DFT results

1. GeHf2N4 in Pm: PET-OMat-S (machine-learned potential) (remark: without LO-TO splitting) top zone-centre optical mode 854 cm-1
2. Ba2SnTiO6 (barium tin titanium oxide) in R-3m, lattice fixed to that of Pb2SnTiO6: DFT-PBE (remark: without LO-TO splitting) top zone-centre optical mode 739 cm-1
3. WSTe in R3m, applied [0001]–[1-100] shear of +1.5%: PBE+D3(BJ) (remark: without LO-TO splitting) top zone-centre optical mode 396 cm-1
4. BiScO3 (bismuth scandium oxide) in Pm-3m, at 5 GPa: DFT (r2SCAN) (remark: without LO-TO splitting) top zone-centre optical mode 708 cm-1
5. rock-salt YAs, under uniaxial strain of -0.75% in the [001] direction: DFT-PBEsol (remark: without LO-TO splitting) top zone-centre optical mode 200 cm-1
6. Ga6Sb5Bi in P-4m2: DFT-PBE (remark: without LO-TO splitting) top zone-centre optical mode 213 cm-1
7. HfTiN2 in P4/nmm: PET-MAD-S 1.6 (machine-learned potential) (remark: without LO-TO splitting) top zone-centre optical mode 599 cm-1
8. WTaAl2 in P3m1: PET-MAD-S 1.6 (machine-learned potential) (remark: without LO-TO splitting) top zone-centre optical mode 399 cm-1